Simulation summary

Q: What does rev-vdW-DF2 give for Al(iPr-amd)Cl2 adsorbed on Al/Ni-terminated NiAl(110) (iPr-amd: N,N'-diisopropylacetamidinate)?
A: The shortest adsorbate-to-substrate Al–Ni bond distance is 2.31 Å, the minimum Al-Al bond length between adsorbate and surface is 3.02 Å, the shortest adsorbate-to-substrate N–Al bond distance is 2.03 Å, the shortest adsorbate-to-substrate Cl–Al bond distance is 2.58 Å, the d_max(C-C) within the adsorbate is 1.53 Å and the intramolecular Al–N bond length of the adsorbed species is 1.89 Å.